DFT results

Within harmonic transition-state theory on optB88-vdW//rev-vdW-DF2, the reaction Rh(CH2CHCHCH2)* + O* → Rh(CH2CHCHCH)* + OH* on Rh(111) (remark: the same calculation in rev-vdW-DF2 missed its lab check on barriers) is found to have a log10 k_fwd (s⁻¹ per site, unit coverages) at 200 °C of -2.3, a log10 k_fwd (s⁻¹ per site, unit coverages) at 300 °C of 0.4, a log10 k_fwd (s⁻¹ per site, unit coverages) at 400 °C of 2.3 and a log₁₀(k_−1/s⁻¹), reverse step, per site with θ = 1 for each reacting adsorbate, T = 300 °C of 1.6.

Within harmonic transition-state theory on r²SCAN+rVV10//rev-vdW-DF2, SiF4* → SiF3* + F* on the Si-terminated (10-11) surface of hexagonal MoSi2 (remark: the same calculation in rev-vdW-DF2 missed its lab check on barriers) is found to have a log10(k_1/s⁻¹), forward step, T = 200 °C of 0.7, a log10(k_1/s⁻¹), forward step, T = 300 °C of 2.7, a log10(k_1/s⁻¹), forward step, T = 400 °C of 4.1, a log₁₀(k_−1/s⁻¹), reverse step, per site with θ = 1 for each reacting adsorbate, T = 300 °C of 0.7 and a common logarithm of the reaction probability per molecule striking the surface from the gas at 300 °C of -10.2.

Within harmonic transition-state theory on rev-vdW-DF2, SiHCl2(ads) → SiHCl(ads) + Cl(ads) on Si-terminated IrSi(011) (axes b < a < c) (remark: this method missed its lab check on barriers) is found to have a log10(k_1/s⁻¹), forward step, T = 200 °C of 11.7, a log10(k_1/s⁻¹), forward step, T = 300 °C of 11.9, a log10(k_1/s⁻¹), forward step, T = 400 °C of 12.0 and a log₁₀(k_−1/s⁻¹), reverse step, per site with θ = 1 for each reacting adsorbate, T = 300 °C of 8.4.

Within harmonic transition-state theory on RPBE//rev-vdW-DF2, the reaction Ir(acac)(CO)2* + H* → Ir(CO)2* + Hacac* on Ir(211) (Hacac: acetylacetone (enol), acac: acetylacetonate) is found to have a log10 k_fwd (s⁻¹ per site, unit coverages) at 200 °C of -6.3, a log10 k_fwd (s⁻¹ per site, unit coverages) at 300 °C of -2.8, a log10 k_fwd (s⁻¹ per site, unit coverages) at 400 °C of -0.4 and a log₁₀(k_−1/s⁻¹), reverse step, per site with θ = 1 for each reacting adsorbate, T = 300 °C of -4.2.

Within harmonic transition-state theory on rev-vdW-DF2, scission of surface-bound CHC(O)NC into surface-bound CNCO and CH on Ru(10-15) (remark: this method missed its lab check on barriers) is found to have a log10(k_1/s⁻¹), forward step, T = 200 °C of 5.8, a log10(k_1/s⁻¹), forward step, T = 300 °C of 7.1, a log10(k_1/s⁻¹), forward step, T = 400 °C of 8.0 and a log₁₀(k_−1/s⁻¹), reverse step, per site with θ = 1 for each reacting adsorbate, T = 300 °C of 1.7.

the dissociation of adsorbed HCOO into adsorbed CO2 and H on Mo(111) was studied in harmonic transition-state theory on r²SCAN+rVV10//rev-vdW-DF2 (remark: the same calculation in rev-vdW-DF2 missed its lab check on barriers; the path may rise further; only an estimate, as no saddle converged), where its log10(k_1/s⁻¹), forward step, T = 200 °C equals 7.8, its log10(k_1/s⁻¹), forward step, T = 300 °C equals 8.6, its log10(k_1/s⁻¹), forward step, T = 400 °C equals 9.1 and its log₁₀(k_−1/s⁻¹), reverse step, per site with θ = 1 for each reacting adsorbate, T = 300 °C equals 4.2.

CH3 transfer from adsorbed Al(N(CH3)2)(CH3) to the Al-terminated Al3Ti(110) surface leaving adsorbed Al(N(CH3)2) was studied in harmonic transition-state theory on optB88-vdW//rev-vdW-DF2 (remark: the same calculation in rev-vdW-DF2 missed its lab check on barriers), where its log10(k_1/s⁻¹), forward step, T = 200 °C equals -0.1, its log10(k_1/s⁻¹), forward step, T = 300 °C equals 2.2, its log10(k_1/s⁻¹), forward step, T = 400 °C equals 3.7 and its log₁₀(k_−1/s⁻¹), reverse step, per site with θ = 1 for each reacting adsorbate, T = 300 °C equals 10.1.

the elementary step CCCCC* → CCCC* + C* on the Al-terminated (110) surface of γ-phase TiAl was studied in harmonic transition-state theory on RPBE//rev-vdW-DF2 (remark: the saddle has no imaginary mode on a rigid slab), where its log10(k_1/s⁻¹), forward step, T = 200 °C equals -5.8, its log10(k_1/s⁻¹), forward step, T = 300 °C equals -2.4, its log10(k_1/s⁻¹), forward step, T = 400 °C equals -0.1 and its log₁₀(k_−1/s⁻¹), reverse step, per site with θ = 1 for each reacting adsorbate, T = 300 °C equals 2.2.

Within harmonic transition-state theory on optB88-vdW//rev-vdW-DF2, the reaction Co(tmeda)Cl2* + H* → Co(tmeda)Cl* + HCl* on Co/Si-terminated CoSi(100) (tmeda: tetramethylethylenediamine) (remark: the same calculation in rev-vdW-DF2 missed its lab check on barriers; the barrier may be far too high, as the path may not begin at the reactant's lowest pose; probably too high; only an estimate, as no saddle converged) is found to have a log10 k_fwd (s⁻¹ per site, unit coverages) at 200 °C of -1.1, a log10 k_fwd (s⁻¹ per site, unit coverages) at 300 °C of 1.9, a log10 k_fwd (s⁻¹ per site, unit coverages) at 400 °C of 3.9 and a log₁₀(k_−1/s⁻¹), reverse step, per site with θ = 1 for each reacting adsorbate, T = 300 °C of 11.2.

Within harmonic transition-state theory on RPBE//rev-vdW-DF2, the reaction Al(Cp)* → Al* + (Cp)* on Al-terminated Al3Ta(110) is found to have a log10(k_1/s⁻¹), forward step, T = 200 °C of 9.5, a log10(k_1/s⁻¹), forward step, T = 300 °C of 10.1, a log10(k_1/s⁻¹), forward step, T = 400 °C of 10.5, a log₁₀(k_−1/s⁻¹), reverse step, per site with θ = 1 for each reacting adsorbate, T = 300 °C of 7.9 and a common logarithm of the reaction probability per molecule striking the surface from the gas at 300 °C of -1.6.

Within harmonic transition-state theory on r²SCAN+rVV10//rev-vdW-DF2, the reaction TiCl* → Ti* + Cl* on Si-terminated TiSi(210) (axes b < c < a) (remark: the same calculation in rev-vdW-DF2 missed its lab check on barriers; the saddle has no imaginary mode on a rigid slab) is found to have a log10(k_1/s⁻¹), forward step, T = 200 °C of 1.0, a log10(k_1/s⁻¹), forward step, T = 300 °C of 3.2 and a log10(k_1/s⁻¹), forward step, T = 400 °C of 4.8.

Within harmonic transition-state theory on RPBE//rev-vdW-DF2, TaCl5* dissociation to TaCl4* + Cl* over ε-TaN(10-11) with N termination (remark: it probably has a faster way to split) is found to have a log10(k_1/s⁻¹), forward step, T = 200 °C of 12.3, a log10(k_1/s⁻¹), forward step, T = 300 °C of 12.2, a log10(k_1/s⁻¹), forward step, T = 400 °C of 12.1, a log₁₀(k_−1/s⁻¹), reverse step, per site with θ = 1 for each reacting adsorbate, T = 300 °C of -3.0 and a common logarithm of the reaction probability per molecule striking the surface from the gas at 300 °C of 0.0.

Within harmonic transition-state theory on RPBE//rev-vdW-DF2, SiH2I(ads) → SiHI(ads) + H(ads) on Si-terminated PtSi(011) (axes b < a < c) is found to have a log10(k_1/s⁻¹), forward step, T = 200 °C of 4.8, a log10(k_1/s⁻¹), forward step, T = 300 °C of 6.1, a log10(k_1/s⁻¹), forward step, T = 400 °C of 7.0 and a log₁₀(k_−1/s⁻¹), reverse step, per site with θ = 1 for each reacting adsorbate, T = 300 °C of 5.0.

Within harmonic transition-state theory on rev-vdW-DF2, COOH* → CO* + OH* on Al/Sc-terminated Al3Sc(111) (remark: this method missed its lab check on barriers) is found to have a log10(k_1/s⁻¹), forward step, T = 200 °C of 9.3, a log10(k_1/s⁻¹), forward step, T = 300 °C of 10.2, a log10(k_1/s⁻¹), forward step, T = 400 °C of 10.9 and a log₁₀(k_−1/s⁻¹), reverse step, per site with θ = 1 for each reacting adsorbate, T = 300 °C of -1.3.

SiCl3N(CH3)2(a) → N(CH3)2(a) + SiCl3(a) on the (110) face of CsCl-prototype RuSi terminated by both Ru and Si was studied in harmonic transition-state theory on rev-vdW-DF2 (remark: this method missed its lab check on barriers; only an estimate, as no saddle converged), where its log10(k_1/s⁻¹), forward step, T = 200 °C equals 0.3, its log10(k_1/s⁻¹), forward step, T = 300 °C equals 2.2, its log10(k_1/s⁻¹), forward step, T = 400 °C equals 3.6, its log₁₀(k_−1/s⁻¹), reverse step, per site with θ = 1 for each reacting adsorbate, T = 300 °C equals -2.1 and its common logarithm of the reaction probability per molecule striking the surface from the gas at 300 °C equals -9.2.

Within harmonic transition-state theory on RPBE//rev-vdW-DF2, the reaction CH3C(CH3)CH3* → CH3C(CH2)CH3* + H* on Al-terminated RuAl(100) is found to have a log10(k_1/s⁻¹), forward step, T = 200 °C of -0.2, a log10(k_1/s⁻¹), forward step, T = 300 °C of 2.2, a log10(k_1/s⁻¹), forward step, T = 400 °C of 3.9 and a log₁₀(k_−1/s⁻¹), reverse step, per site with θ = 1 for each reacting adsorbate, T = 300 °C of 4.8.